Task: estimate the SevenNet-0 (machine-learned potential) result for Cd4SnSTe2Se2 (C2/m).
Answer: volume 26.4 Å³ per atom

Q: What does WC give for TaNi7 (C2/m)?
A: The density of states within about 0.2 eV of the Fermi level is 1.304 states/eV per atom, the spin polarisation near the Fermi level is -20.72 % and the largest spin moment on one atom is 0.240 μB.

Task: estimate the PBE0 result for Rb2GeBr3Cl2I (P1).
Answer: onset of strong absorption (10 per μm) 1.950 eV, reflectance at 589 nm 19.23 %, refractive index at 589 nm 2.283, extinction coefficient at 589 nm 0.727, refractive index at 193 nm 2.639 and extinction coefficient at 193 nm 0.901

Task: estimate the PBEsol result for LaPt4Si (Cmmm) (remark: doubtful).
Answer: refractive index at 193 nm 1.692